Q: What does r²SCAN+SOC give for Sr2YAgS4 (space group P2/m)?
A: The ΔE_f is -1.97 eV/atom.

Task: estimate the TM result for Sr4BrCl7 (space group Pm).
Answer: ΔE_f -2.60 eV/atom

Task: estimate the hybrid DFT (HSE06) result for KLiNb2O6 (space group R3) (remark: doubtful).
Answer: ΔE_f -2.58 eV/atom

Task: estimate the SevenNet-l3i5+D3(BJ) (machine-learned potential) result for MgCd2ZnTe4 (space group R3m).
Answer: ΔE_f -0.47 eV/atom

Q: What does optB86b-vdW give for monoclinic BiSbSSe₂ (space group Cm, monoclinic) (remark: doubtful: it includes the strain energy of another functional's geometry)?
A: The ΔE_f is -0.36 eV/atom.

Q: What does optPBE-vdW give for tetragonal SrCu₂S₂ (space group I4/mmm, tetragonal)?
A: The ΔE_f is -1.02 eV/atom.

Q: What does WC give for trigonal InAl₂PSb₂ (space group P3m1, trigonal) (remark: doubtful: it includes the strain energy of another functional's geometry)?
A: The ΔE_f is -0.13 eV/atom.

Q: What does rSCAN give for SrBe2PAs (space group I4mm) (remark: doubtful: it includes the strain energy of another functional's geometry)?
A: The ΔE_f is -0.79 eV/atom.

In experiments on AlP (cubic, F-43m), the formation enthalpy is -164.4 kJ/mol (298 K).
Q: What does DFT (r2SCAN) give for hexagonal AlP (space group P-6m2, hexagonal)?
A: The ΔE_f is -0.14 eV/atom.

Task: estimate the optB86b-vdW result for tetragonal Ti₂VSn (space group P4/mmm, tetragonal).
Answer: ΔE_f -0.24 eV/atom

Task: estimate the MACE-MPA-0 (machine-learned potential) result for tetragonal LiLa₂AuO₂Te₂ (space group P-4m2, tetragonal).
Answer: ΔE_f -2.15 eV/atom

Q: What does DFT (PBEsol) give for orthorhombic Li₄CuNBrCl (space group Imm2, orthorhombic)?
A: The ΔE_f is -1.04 eV/atom.

Task: estimate the DFT-LDA result for orthorhombic HfTiGe₄ (space group Amm2, orthorhombic).
Answer: ΔE_f -0.55 eV/atom

Task: estimate the PET-OMAD-S (machine-learned potential) result for rhombohedral Sc₃Al₂N₅ (space group R-3m, rhombohedral).
Answer: ΔE_f -1.75 eV/atom

Task: estimate the PET-OMAD-S (machine-learned potential) result for monoclinic YAuS₂ (space group P2/m, monoclinic).
Answer: ΔE_f -1.25 eV/atom

Q: What does DFT (r2SCAN) give for hexagonal Sc₃Cu₄Si₂ (space group P-62m, hexagonal)?
A: The ΔE_f is -0.56 eV/atom.